[r2SCAN meta-GGA] Si8Ge3C3Sn2 in Pm, #6: theoretical E_gap = 0.00 eV
[evGW@r²SCAN] ordered GaTe0.625Se0.375 in Pm, #6: theoretical E_gap = 1.49 eV